{"formula": "K₂Cu₉S₈", "sg": "Immm", "xc": "r2SCAN", "enthalpy of formation [eV atom⁻¹]": -0.49}
{"formula": "K₈Ni₂Mo₃O₁₆", "sg": "C2", "xc": "r²SCAN+U", "enthalpy of formation [eV atom⁻¹]": -1.89}
{"formula": "PtIn", "sg": "P2₁3", "xc": "r2SCAN", "enthalpy of formation [eV atom⁻¹]": -0.53}
{"formula": "Tl₂TeCl₆", "sg": "Fm3̄m", "xc": "r2SCAN", "enthalpy of formation [eV atom⁻¹]": -0.97}
{"formula": "BaSm2CoO5", "sg": "Immm", "xc": "r²SCAN+U", "enthalpy of formation [eV atom⁻¹]": -3.08}
{"formula": "LaYPS", "sg": "I4₁md", "xc": "r2SCAN", "enthalpy of formation [eV atom⁻¹]": -2.13}
{"formula": "CuF₃", "sg": "P6₃22", "xc": "r2SCAN", "enthalpy of formation [eV atom⁻¹]": -1.64}
{"formula": "Te", "sg": "I4/mmm", "xc": "PBE", "enthalpy of formation [eV atom⁻¹]": 0.13, "experiment": "Te (amorphous): formation enthalpy = 2.7 kcal/mol (298 K, relative to crystalline Te)"}
{"formula": "BeH2", "sg": "I-43m", "xc": "r2SCAN", "enthalpy of formation [eV atom⁻¹]": -0.07, "experiment": "BeH2 (phase not stated): formation enthalpy = -4.6 kcal/mol (298.15 K)"}
{"formula": "ScAl(OH)₆", "sg": "P2₁", "xc": "r²SCAN+rVV10", "enthalpy of formation [eV atom⁻¹]": -2.00}
{"formula": "Cu₂SnBr₃Cl₃", "sg": "R3", "xc": "HSE06", "enthalpy of formation [eV atom⁻¹]": -0.73}
{"formula": "NaLu₂OF₅", "sg": "P1", "xc": "r2SCAN", "enthalpy of formation [eV atom⁻¹]": -3.97}
{"formula": "CsMgNbO₄", "sg": "F4̄3m", "xc": "r2SCAN", "enthalpy of formation [eV atom⁻¹]": -2.74}
{"formula": "LiSi₂BO₆", "sg": "C2", "xc": "r²SCAN+rVV10", "enthalpy of formation [eV atom⁻¹]": -2.85}
{"formula": "CsFeNbO₄", "sg": "I4̄", "xc": "PBE", "enthalpy of formation [eV atom⁻¹]": -2.04}
{"formula": "Na₂Y₂PoSe₃", "sg": "R3m", "xc": "r²SCAN+rVV10", "enthalpy of formation [eV atom⁻¹]": -1.79}